clean a-Al2O3 slab, Cl atom (bonded to Al of the surface) of reacted BCl3 (split into BCl2 (on Al and O) and Cl (on Al)), 0.90 nm⁻² coverage
functional: r²SCAN ΔSCF on r²SCAN+rVV10 geometries
remark: its lab check passed, but had no case like this; one small patch, and a learned potential made the glass; other products may be lower
Cl 2p3/2 binding energy (referenced to the vacuum level of the adsorbate-free surface, calibrated to one measured line): 204.30 eV